First-principles data

Bi$_4$As$_2$Se$_3$ in #164 by LDA (VWN) (remark: doubtful: the gap is so narrow that the bands may be inverted) => hole effective mass m$_h$* harmonically averaged over directions 0.405 m₀
MgCd$_4$O$_5$ in #87, uniaxial strain ε = +1% along [100] by DFT-r2SCAN => atomic volume 13 A^3/atom
FeCl2F6 in R-3, on the lattice of OsCl2F6 by rev-vdW-DF2 => total magnetic moment per atom 0.2 μB/atom
AgCuFe2O4 in P-6m2 by DFT-HSE06 => total magnetic moment per atom 1.2 μB/atom
Mg$_3$Zn$_4$Te$_7$ in #8 by DFT-HSE06 => atomic volume 31 A^3/atom
Mg$_2$CdZnSe$_4$ in #121 by DFT-PBEsol => heat of formation -0.9 eV atom⁻¹
AlGaN$_2$ in #164 by HSE06+BSE => reflectance (589 nm) 17.98 %, refractive index at 589 nm 2.472
In$_4$GaSb$_5$ in #82, under +6.75% shear between [001] and [100] by CHGNet 0.3.0+D3(BJ) (machine-learned potential) => strain-induced change in total energy -1.998 meV atom⁻¹, shearing stress -0.114 GPa
V$_{10}$Os in #12 by MACE-MPA-0 (machine-learned potential) => atomic volume 13 A^3/atom
FeBiTe in #14 by TASK => electron effective mass m* 0.84 m₀
Mo4AlGeC2 in P-6m2, on the lattice of Nb4AlGeC2 by DFT-PBEsol => bulk elastic modulus 142 GPa
Zr$_3$W$_3$Ir$_2$ in #25, same cell size and shape as Zr$_3$Nb$_3$Ir$_2$ by DFT-r2SCAN => calculated VBM–CBM gap 0.0 eV
Al$_3$AuO$_6$ in #2, at a pressure of 2 GPa by SevenNet-0 (machine-learned potential) => atomic volume 10 A^3/atom
SnWSSe3 in Pm by r²SCAN+SOC => DOS within ~0.2 eV of E$_F$ 0.236 states/eV per atom
InGaAlSb$_3$ in #8, uniaxial strain ε = +3% along [001] by DFT-HSE06 => lattice parameter along the a axis 14.70 Å, lattice parameter b 4.401 Å, cell parameter along the c axis 6.475 Å, volumetric mass density 5.095 g/cm^3, mean NN distance 2.699 Å, min. Sb–1NN distance 2.668 Å
Hf$_2$FeZn in #123 by PBEsol+SOC => total magnetic moment per atom 0.1 μB/atom
Cu$_2$Sn$_3$Pb in #224 by DFT-r2SCAN (remark: doubtful) => DOS within ~0.4 eV of E$_F$ 0.511 states/eV per atom
Pb$_2$ZnS$_3$ in #71 by LAK => electron effective mass m* 0.27 m₀
HfTa$_2$Cu$_3$Zn$_6$ in #35 by PET-OMat-S (machine-learned potential) => atomic volume 15 A^3/atom
Ag$_4$SF$_2$ in #139 by HSE06+D3 => atomic volume 20 A^3/atom
Pd$_5$Zn$_4$Al in #123 by DFT-PBEsol (remark: without LO-TO splitting) => highest-frequency Γ mode without LO–TO splitting 296 cm-1
C$_4$H$_8$N$_2$S$_2$ in #15, at a pressure of 6 GPa by HSE06+BSE => electron–hole binding energy of the lowest direct excitonic state 1.047 eV, energy of the lowest optically active exciton 4.275 eV, refractive index n at 589 nm with electron-hole interaction 2.120
TiHf$_2$VO$_8$ in #21 by HSEsol => total magnetic moment per atom 0.1 μB/atom
C12H24N2S2 in P-1, at 1.5 GPa by r²SCAN+D3(BJ) => electron effective mass m* 3.13 m₀